r2SCAN+rVV10 run on otherwise H-terminated Si(110), band of the Si-H stretch of SiH bonded to three Si (2 modes per cell) beside the reacting site before the step SiH3Cl(g) → SiH3* + Cl* (at two bonded surface atoms (bare Si and bare Si)), simulation cell of 1.3 nm² (remark: not checked against measurements) finished: surface-normal component of the infrared intensity per cell = 18 km/mol
DFT (PBEsol) run on Q³ α-cristobalite SiO₂(101) surface (4.9 SiOH nm⁻²), band of the bend of OH bonded to Hf and Si (the lower in wavenumber of 2 such; one mode per cell) at the reacting site before the step Hf-O-H* + InMe3 → Hf-O-InMe2* + CH4 (earlier: HfCl4 binds at O-H and loses Cl as HCl, then H2O replaces the grafted group's Cl with OH, releasing HCl (three times)), simulation cell of 1.6 nm² (remark: not checked against measurements; less sure, as it couples to atoms that were held; rough, from few k-points) finished: in-plane IR intensity per cell (x + y) = 110 km/mol